DFT results

compound  space group  method  mean atomic volume [Å3/atom]
Cu2 Hf1 S3  C2/m  r2SCAN meta-GGA  18.6
K2BaHgBi2  Pmc21  r2SCAN+rVV10  36.9
Al3 La5 Mg1  P63/mcm  r2SCAN meta-GGA  29.6
Hf2 Li2 Mn1 Se6  C2/m  r2SCAN meta-GGA  22.3